First-principles data

zirconium titanium oxide ZrTiO4 (I-4m2) by PET-OMAD-S (machine-learned potential) (remark: doubtful: the cell and its end members may not have kept one structure) -> energy of mixing ΔE_mix (reference states: TiO2 and ZrO2, both in space group I41/amd) 29.00 meV/atom